Calculated properties

A substitutional N impurity at the Se site in MgZn<sub>2</sub>Se<sub>3</sub> (Cc) (4a site (0.37, 0.41, 0.12), most favorable growth conditions for the defect) was studied in r2SCAN with HSE06 band edges (remark: further charges may be stable), where its formation energy (charge +1, Fermi level at VBM) equals 3.33 eV, its formation energy (charge 0, Fermi level at VBM) equals 2.65 eV and its formation energy (charge -1, Fermi level at VBM) equals 3.01 eV.
A substitutional Mo impurity at the As site in SbO(AsO<sub>4</sub>) (P2<sub>1</sub>2<sub>1</sub>2<sub>1</sub>) (at the chemical potential limit most favorable to the defect) was studied in r2SCAN with HSE06 band edges (remark: further charges may be stable), where its formation energy (charge +1, Fermi level at VBM) equals -2.24 eV.